Computed values

LAK on r2SCAN geometries gives an O atom (bonded to 2 Ga and 1 Zn; 3.11 Å from the defect) at an O vacancy holding one H (charge -1; as H on metal; the missing O was bonded to 1 Ga and 2 Zn; nearest metals Zn at 1.3 Å, Zn at 1.6 Å, Ga at 1.7 Å, In at 3.1 Å and Zn at 3.5 Å) in InGaZnO₄ in a low-density amorphous state at 5.24 g/cm³ (remark: such values missed their lab check; a learned potential made the glass; metals trap two of the electrons, and in HSE06 such forms are almost never as stable as charge +1) a ¹⁷O QCC (C_Q) of 3.42 MHz.